Calculated properties

[a mean-field microkinetic model on RPBE//rev-vdW-DF2 (worse than guessing on published processes)] Rh thermal ALD on Rh(111) (precursor: Rh(C5H4Et)(CO)2, reactant: HCOOH), doses: 10 Pa for 2 s then 100 Pa for 10 s, with 5 s purges (remark: this model missed its lab check; the model has no sink for the precursor's carbon, so any that stays limits growth; unlimited, CVD-like growth from an endless supply of gas, with solid C favoured; not yet steady): net growth per cycle of rhodium at a deposition temperature of 100 °C = 2.8 atoms/nm², net growth per cycle of rhodium at a deposition temperature of 200 °C = 10 atoms/nm², net growth per cycle of rhodium at a deposition temperature of 300 °C = 26 atoms/nm²